Calculated properties

| Crystal | Symmetry | Case | Functional | Remark | Result |
|---|---|---|---|---|---|
| 4H-SiC | P63mc | Ga on Si's site next to interstitial H, on the quasi-cubic site of Si, net spin 1 μB at charge -1 and 0 μB at charge -2 | DD-r2SCAN + one-dimensional multiphonon theory with HSE06 coupling | one charge is never the lowest (negative U); the pair isn't bound at some charges; such values missed their lab check badly, and real capture can be far faster | direct multiphonon capture cross-section at 300 K (electron capture at charge -1) 7.6e-19 cm² |
| wurtzite aluminium nitride | P6_3mc, no. 186 | nearest-neighbor Ca_Al–H_i pair, spin state with total moment 1 μB for defect charge -1 and 0 μB for defect charge -2 | DD-r2SCAN + one-dimensional multiphonon theory with HSE06 coupling | one charge is never the lowest (negative U); the pair isn't bound at some charges; from an extrapolated curve; other routes probably dominate; depends on where the coupling is taken; such values missed their lab check badly, and real capture can be far faster | direct multiphonon capture cross-section at 300 K (hole capture at charge -2) 1.2e-22 cm² |
| bixbyite indium sesquioxide | - | nearest-neighbor N_O–H_i pair, total spin moment of 1 μB in the +1 charge state and 0 μB in the 0 charge state, with a metastable structure in the +1 charge state | r2SCAN + one-dimensional multiphonon theory with HSE06 coupling | one charge is never the lowest (negative U); the host also self-traps holes; from an extrapolated curve; such values missed their lab check badly, and real capture can be far faster | direct multiphonon capture cross-section at 300 K (hole capture at charge 0) 9.9e-16 cm² |
| monoclinic zirconium oxide | P2_1/c, no. 14 | Ir_Zr, spin state with total moment 1 μB for defect charge -2 and 0 μB for defect charge -3 | HSE06 + one-dimensional multiphonon theory | one charge is never the lowest (negative U); such values missed their lab check badly, and real capture can be far faster | direct multiphonon capture cross-section at 300 K (electron capture at charge -2) 2.8e-19 cm²; direct multiphonon capture cross-section at 150 K (electron capture at charge -2) 1.5e-20 cm²; direct multiphonon capture cross-section at 450 K (electron capture at charge -2) 1.2e-18 cm²; direct multiphonon capture coefficient at 300 K (electron capture at charge -2) 1.9e-12 cm³/s; activation energy of the capture cross-section near 300 K (electron capture at charge -2) 0.10 eV |
| β-trisilicon tetranitride | P6_3/m, no. 176 | nearest-neighbor O_i–O_i pair, total spin moment of 0 μB in the 0 charge state and 1 μB in the -1 charge state, with a metastable structure in the 0 charge state | r2SCAN + one-dimensional multiphonon theory with HSE06 coupling | from an extrapolated curve; near or past the s-wave limit, so it only shows fast capture; such values missed their lab check badly, and real capture can be far faster | direct multiphonon capture cross-section at 300 K (hole capture at charge -1) 5e-14 cm² |
| cassiterite (tin(IV) oxide) | - | Au_Sn, spin state with total moment 0 μB for defect charge +1 and 1 μB for defect charge 0 | HISS + one-dimensional multiphonon theory with HSE06 coupling | other routes probably dominate; such values missed their lab check badly, and real capture can be far faster | direct multiphonon capture cross-section at 300 K (hole capture at charge 0) 5.1e-22 cm² |